First-principles data

Co2Pd in #164, -3% biaxial strain in the (0001) plane by MACE-MPA-0 (machine-learned potential) => softest optical mode frequency at q = 0 (negative if unstable) 102.8 1/cm
InGaAsSb in #160, +3.6% biaxial strain in the (0001) plane, other dimensions held by DFT (PBE) => softest optical mode frequency at q = 0 (negative if unstable) 43.31 1/cm
MnFe in #123, -4.5% biaxial strain in the (100) plane by DFT-LDA (remark: doubtful) => softest optical mode frequency at q = 0 (negative if unstable) 188.6 1/cm
SiGe in #156 by DFT (PBE) => softest optical mode frequency at q = 0 (negative if unstable) 70.48 1/cm
Sn3SeTe2 in #164, at 4 GPa by DFT (PBEsol) => softest optical mode frequency at q = 0 (negative if unstable) 69.62 1/cm
MgHfZr2 in #25 by PET-MAD-S 1.6 (machine-learned potential) => softest optical mode frequency at q = 0 (negative if unstable) 54.73 1/cm
BaPb2Sn3O9 in P4/mmm by MACE-MPA-0 (machine-learned potential) => softest optical mode frequency at q = 0 (negative if unstable) -104.1 1/cm
InScN2 in #8, on the lattice of InGaN2 by DFT (PBEsol) => softest optical mode frequency at q = 0 (negative if unstable) 72.60 1/cm
ZrSnS4, sheet by PET-MAD-S 1.6+D3(BJ) (machine-learned potential) => softest optical mode frequency at q = 0 (negative if unstable) 56.20 1/cm
Cd2SbVAs4 in Pmm2 by PET-OMAD-S+D3(BJ) (machine-learned potential) => softest optical mode frequency at q = 0 (negative if unstable) -35.18 1/cm
CdHgS2 in #156, -0.75% biaxial strain in the (0001) plane by DFT-LDA => softest optical mode frequency at q = 0 (negative if unstable) 28.50 1/cm
IrCoAl2 in #123 by DFT (PBEsol) => softest optical mode frequency at q = 0 (negative if unstable) 160.4 1/cm
NaTl-type LiAl, -1% biaxial strain in the (111) plane by DFT (r2SCAN) => softest optical mode frequency at q = 0 (negative if unstable) 272.9 1/cm
GaBP2 in #156 by DFT (PBEsol) => softest optical mode frequency at q = 0 (negative if unstable) 114.4 1/cm
NaCrP2S7 in #5 by DFT (PBE) => softest optical mode frequency at q = 0 (negative if unstable) 29.42 1/cm
LiBiHf2O6 in C2/m by MACE-MPA-0+D3(BJ) (machine-learned potential) => softest optical mode frequency at q = 0 (negative if unstable) -36.20 1/cm